Calculated properties

Crystal, Space group, Theory, Bulk modulus B_0 [GPa], observed
VNi7Si16, Fm-3m, r2SCAN meta-GGA, 154, -
Bi2GaSe4, R-3m, r²SCAN+rVV10, 35, -
Th₂Al, I4/mcm, r²SCAN+rVV10, 71, -
MnCrF₅, C2/c, r²SCAN+U, 87, -
Sm₂(CN₂)₃, C2/m, r2SCAN meta-GGA, 104, -
Pb16AuZr15O48, P1, r2SCAN meta-GGA, 93, -
Sc₄SeS₂, Cmcm, r²SCAN+rVV10, 96, -
SrMg₄Ag, Pmma, r2SCAN meta-GGA, 35, -
TmAgTe₂, P4̄2₁m, r²SCAN+rVV10, 51, -
ZrFeIr, Imma, r2SCAN meta-GGA, 197, -
HfTaGe, I4/mmm, r2SCAN meta-GGA, 167, -
Ti₂WO₆, P2₁/c, r2SCAN meta-GGA, 237, -
half-Heusler LaPtBi, F4̄3m, r²SCAN+rVV10, 89, -
LaMn₃Ga₄O₁₂, Im3̄, r²SCAN+U, 212, -
Pr3Ni6Si2, Im-3m, r2SCAN meta-GGA, 111, -
Sc₉Ga₃O₂, P3̄m1, r2SCAN meta-GGA, 94, -
Ta2CoB2, Immm, r2SCAN meta-GGA, 287, -
BaPtSn, P2₁3, r2SCAN meta-GGA, 57, -
Y₂ZrO₅, C2/c, r2SCAN meta-GGA, 140, -
hcp Mg, -, r²SCAN+rVV10, 40, bulk modulus 36.9 GPa (extrapolated to 0 K)
Ba2LaNbO6, C2/m, r2SCAN meta-GGA, 130, -
BaSnSb₂, I4/mcm, r2SCAN meta-GGA, 34, -
Sb2TeI, R-3m, r²SCAN+rVV10, 23, -
Cu₇Mn₁₁O₂₄, P1, r²SCAN+U, 164, -
Y₃AlSe₆, Cmc2₁, r²SCAN+rVV10, 60, -
Sc₆N₅, C2/m, r2SCAN meta-GGA, 175, -
Sr₆In₂O, Fm3̄m, r²SCAN+rVV10, 30, -
Y₃Se₂, Pnma, r2SCAN meta-GGA, 74, -
Cs₂SnSe₃, C2/m, r²SCAN+rVV10, 15, -
Co₁₁RhGa₂₄, I4/mmm, r2SCAN meta-GGA, 133, -
Hf₂CoPd, C2/m, r2SCAN meta-GGA, 155, -
NaTaSb₂, R3̄m, r²SCAN+rVV10, 49, -